Task: estimate the scalar-relativistic CCSD(T) result for a pair of neutral I and Ta atoms in vacuum (lowest electronic state found, head-on collision, vs. center-of-mass energy) (remark: not checked against measurements; lacks spin-orbit coupling, which matters here).
Answer: minimum approach distance at an energy of 10 eV 1.794 Å, minimum approach distance at an energy of 30 eV 1.568 Å, minimum approach distance at an energy of 100 eV 1.271 Å and minimum approach distance at an energy of 300 eV 1.003 Å

Task: estimate the scalar-relativistic MP2 result for an isolated pair of neutral B and Bi atoms (lowest electronic state found, head-on collision, by centre-of-mass energy) (remark: not checked against measurements).
Answer: minimum approach distance at an energy of 300 eV 0.657 Å and minimum approach distance at an energy of 1000 eV 0.4425 Å

Task: estimate the scalar-relativistic ωB97M-V result for a pair of neutral Mn and Cs atoms in vacuum (lowest electronic state found, head-on collision, vs. center-of-mass energy) (remark: not checked against measurements).
Answer: minimum approach distance at an energy of 1000 eV 0.621 Å and minimum approach distance at an energy of 3000 eV 0.4449 Å

Q: What does scalar-relativistic Hartree-Fock give for a pair of neutral Na and Ru atoms in vacuum (lowest electronic state found, head-on collision, vs. center-of-mass energy) (remark: not checked against measurements)?
A: The minimum approach distance at an energy of 1000 eV is 0.4932 Å and the minimum approach distance at an energy of 3000 eV is 0.3244 Å.

Q: What does scalar-relativistic MP2 give for a pair of neutral Ar and Ni atoms in vacuum (lowest electronic state found, head-on collision, vs. center-of-mass energy) (remark: not checked against measurements; far from CCSD(T), as second order isn't enough)?
A: The minimum approach distance at an energy of 3 eV is 1.533 Å and the minimum approach distance at an energy of 10 eV is 1.358 Å.

Q: What does scalar-relativistic ωB97M-V give for a pair of neutral Na and P atoms in vacuum (lowest electronic state found, head-on collision, vs. center-of-mass energy) (remark: not checked against measurements)?
A: The minimum approach distance at an energy of 1000 eV is 0.363 Å and the minimum approach distance at an energy of 3000 eV is 0.2232 Å.

Task: estimate the scalar-relativistic r2SCAN result for a pair of neutral Co and Ge atoms in vacuum (lowest electronic state found, head-on collision, vs. center-of-mass energy) (remark: not checked against measurements).
Answer: minimum approach distance at an energy of 300 eV 0.774 Å, minimum approach distance at an energy of 1000 eV 0.547 Å and minimum approach distance at an energy of 3000 eV 0.3863 Å

Q: What does scalar-relativistic PBE0 give for a pair of neutral F and Al atoms in vacuum (lowest electronic state found, head-on collision, vs. center-of-mass energy) (remark: not checked against measurements)?
A: The minimum approach distance at an energy of 1000 eV is 0.3225 Å and the minimum approach distance at an energy of 3000 eV is 0.1917 Å.

Q: What does scalar-relativistic Hartree-Fock give for an isolated pair of neutral Mn and Au atoms (lowest electronic state found, head-on collision, by centre-of-mass energy) (remark: not checked against measurements)?
A: The minimum approach distance at an energy of 1 eV is 2.046 Å, the minimum approach distance at an energy of 3 eV is 1.919 Å, the minimum approach distance at an energy of 10 eV is 1.681 Å, the minimum approach distance at an energy of 30 eV is 1.427 Å, the minimum approach distance at an energy of 100 eV is 1.115 Å and the minimum approach distance at an energy of 300 eV is 0.872 Å.

Q: What does scalar-relativistic ωB97M-V give for an isolated pair of neutral K and Xe atoms (lowest electronic state found, head-on collision, by centre-of-mass energy) (remark: not checked against measurements)?
A: The minimum approach distance at an energy of 1000 eV is 0.607 Å and the minimum approach distance at an energy of 3000 eV is 0.413 Å.

Q: What does scalar-relativistic ωB97M-V give for a pair of neutral Ar and Mn atoms in vacuum (lowest electronic state found, head-on collision, vs. center-of-mass energy) (remark: not checked against measurements)?
A: The minimum approach distance at an energy of 1 eV is 2.331 Å, the minimum approach distance at an energy of 3 eV is 1.907 Å, the minimum approach distance at an energy of 10 eV is 1.546 Å, the minimum approach distance at an energy of 30 eV is 1.237 Å, the minimum approach distance at an energy of 100 eV is 0.924 Å and the minimum approach distance at an energy of 300 eV is 0.700 Å.

Q: What does scalar-relativistic r2SCAN give for a pair of neutral B and Cu atoms in vacuum (lowest electronic state found, head-on collision, vs. center-of-mass energy) (remark: not checked against measurements)?
A: The minimum approach distance at an energy of 1000 eV is 0.3218 Å and the minimum approach distance at an energy of 3000 eV is 0.1982 Å.

Task: estimate the scalar-relativistic ωB97M-V result for a pair of neutral Ru and Pt atoms in vacuum (lowest electronic state found, head-on collision, vs. center-of-mass energy) (remark: not checked against measurements; lacks spin-orbit coupling, which matters here).
Answer: minimum approach distance at an energy of 1 eV 1.840 Å, minimum approach distance at an energy of 3 eV 1.768 Å, minimum approach distance at an energy of 10 eV 1.618 Å, minimum approach distance at an energy of 30 eV 1.424 Å and minimum approach distance at an energy of 100 eV 1.183 Å

Q: What does scalar-relativistic MP2 give for a pair of neutral He and Os atoms in vacuum (lowest electronic state found, head-on collision, vs. center-of-mass energy) (remark: not checked against measurements; lacks spin-orbit coupling, which matters here)?
A: The minimum approach distance at an energy of 1 eV is 1.888 Å, the minimum approach distance at an energy of 3 eV is 1.390 Å, the minimum approach distance at an energy of 10 eV is 1.107 Å, the minimum approach distance at an energy of 30 eV is 0.893 Å and the minimum approach distance at an energy of 100 eV is 0.661 Å.

Q: What does scalar-relativistic CCSD(T) give for an isolated pair of neutral Al and S atoms (lowest electronic state found, head-on collision, by centre-of-mass energy) (remark: not checked against measurements)?
A: The minimum approach distance at an energy of 1 eV is 1.560 Å, the minimum approach distance at an energy of 3 eV is 1.502 Å, the minimum approach distance at an energy of 10 eV is 1.366 Å, the minimum approach distance at an energy of 30 eV is 1.156 Å, the minimum approach distance at an energy of 100 eV is 0.850 Å and the minimum approach distance at an energy of 300 eV is 0.612 Å.

Q: What does scalar-relativistic r2SCAN give for a pair of neutral Ne and K atoms in vacuum (lowest electronic state found, head-on collision, vs. center-of-mass energy) (remark: not checked against measurements)?
A: The minimum approach distance at an energy of 1000 eV is 0.3841 Å and the minimum approach distance at an energy of 3000 eV is 0.2339 Å.

Q: What does scalar-relativistic PBE0 give for an isolated pair of neutral Al and Pd atoms (lowest electronic state found, head-on collision, by centre-of-mass energy) (remark: not checked against measurements)?
A: The minimum approach distance at an energy of 1 eV is 1.676 Å, the minimum approach distance at an energy of 3 eV is 1.597 Å, the minimum approach distance at an energy of 10 eV is 1.437 Å, the minimum approach distance at an energy of 30 eV is 1.236 Å, the minimum approach distance at an energy of 100 eV is 0.994 Å and the minimum approach distance at an energy of 300 eV is 0.756 Å.

Q: What does scalar-relativistic Hartree-Fock give for a pair of neutral Se and I atoms in vacuum (lowest electronic state found, head-on collision, vs. center-of-mass energy) (remark: not checked against measurements)?
A: The minimum approach distance at an energy of 1 eV is 2.089 Å, the minimum approach distance at an energy of 3 eV is 1.964 Å, the minimum approach distance at an energy of 10 eV is 1.753 Å, the minimum approach distance at an energy of 30 eV is 1.507 Å, the minimum approach distance at an energy of 100 eV is 1.199 Å and the minimum approach distance at an energy of 300 eV is 0.928 Å.

Task: estimate the scalar-relativistic MP2 result for an isolated pair of neutral Mn and La atoms (lowest electronic state found, head-on collision, by centre-of-mass energy) (remark: not checked against measurements).
Answer: minimum approach distance at an energy of 100 eV 1.059 Å, minimum approach distance at an energy of 300 eV 0.850 Å, minimum approach distance at an energy of 1000 eV 0.620 Å and minimum approach distance at an energy of 3000 eV 0.4458 Å

Q: What does scalar-relativistic PBE0 give for a pair of neutral Cl and Sc atoms in vacuum (lowest electronic state found, head-on collision, vs. center-of-mass energy) (remark: not checked against measurements)?
A: The minimum approach distance at an energy of 1 eV is 1.658 Å, the minimum approach distance at an energy of 3 eV is 1.596 Å, the minimum approach distance at an energy of 10 eV is 1.449 Å, the minimum approach distance at an energy of 30 eV is 1.235 Å, the minimum approach distance at an energy of 100 eV is 0.945 Å and the minimum approach distance at an energy of 300 eV is 0.710 Å.

Q: What does scalar-relativistic Hartree-Fock give for an isolated pair of neutral Cd and Tl atoms (lowest electronic state found, head-on collision, by centre-of-mass energy) (remark: not checked against measurements; lacks spin-orbit coupling, which matters here)?
A: The minimum approach distance at an energy of 1 eV is 2.499 Å, the minimum approach distance at an energy of 3 eV is 2.196 Å, the minimum approach distance at an energy of 10 eV is 1.870 Å, the minimum approach distance at an energy of 30 eV is 1.584 Å and the minimum approach distance at an energy of 100 eV is 1.292 Å.

Task: estimate the scalar-relativistic Hartree-Fock result for a pair of neutral Ga and Pt atoms in vacuum (lowest electronic state found, head-on collision, vs. center-of-mass energy) (remark: not checked against measurements).
Answer: minimum approach distance at an energy of 300 eV 0.900 Å, minimum approach distance at an energy of 1000 eV 0.669 Å and minimum approach distance at an energy of 3000 eV 0.4945 Å

Task: estimate the scalar-relativistic ωB97M-V result for an isolated pair of neutral Ar and K atoms (lowest electronic state found, head-on collision, by centre-of-mass energy) (remark: not checked against measurements).
Answer: minimum approach distance at an energy of 1000 eV 0.4623 Å and minimum approach distance at an energy of 3000 eV 0.2988 Å

Task: estimate the scalar-relativistic PBE0 result for a pair of neutral He and Hg atoms in vacuum (lowest electronic state found, head-on collision, vs. center-of-mass energy) (remark: not checked against measurements).
Answer: minimum approach distance at an energy of 1 eV 1.974 Å, minimum approach distance at an energy of 3 eV 1.609 Å, minimum approach distance at an energy of 10 eV 1.246 Å, minimum approach distance at an energy of 30 eV 0.961 Å, minimum approach distance at an energy of 100 eV 0.690 Å and minimum approach distance at an energy of 300 eV 0.4864 Å